Simulation summary

## Si$_{2}$H$_{6}$(ads) on the mixed Ni–Si termination of NiSi(010) (unit cell edges b < a < c)
RPBE//rev-vdW-DF2 results
remark: the same calculation in rev-vdW-DF2 missed its lab check on binding energies; an adsorbate has partly split
harmonic free energy of adsorption at 10 Pa and 200 °C: 0.78 eV
harmonic free energy of adsorption at 10 Pa and 300 °C: 1.05 eV
harmonic free energy of adsorption at 10 Pa and 400 °C: 1.32 eV